DFT results

| Formula | Symmetry | Case | Theory | Result |
|---|---|---|---|---|
| ZnInAsSe | R3m | - | r2SCAN+rVV10 | theoretical Kane energy parameter of the lowest vertical band-to-band transition 6.04 eV |
| Sb2AsS2 | C2/m | gap: HSE06, wavelength: 589, thickness: 500 | r2SCAN+rVV10 | theoretical Kane energy parameter of the lowest vertical band-to-band transition 0.48 eV |
| iron vanadium oxide (FeV2O6) | C2/m | - | r2SCAN+U | theoretical Kane energy parameter of the lowest vertical band-to-band transition 0.00 eV; theoretical absorption onset relative to the band gap 0.30 eV; 589 nm birefringence 0.438; optical constant n at 589 nm 2.71 |
| Cu5O2(AsO4)2 | P-1 | - | r2SCAN+U | theoretical Kane energy parameter of the lowest vertical band-to-band transition 0.04 eV; theoretical absorption onset relative to the band gap 0.24 eV; 589 nm birefringence 0.403; optical constant n at 589 nm 2.35 |